First-principles data

monoclinic zirconium(IV) oxide (P21/c), Zr-site Al paired with O-site F (Al_{Zr}–F_{O}), charge 0, on the O site with 3 Zr at 2.05 to 2.16 Å, atom: Zr with 6 O at 2.04 to 2.25 Å and 1 F at 2.20 Å, 2.2 Å from the defect | HSE06 ΔSCF on r2SCAN geometries (remark: such values missed their lab check, which had only other elements) | core-level Zr 3d binding-energy shift (relative to the perfect crystal) 0.31 eV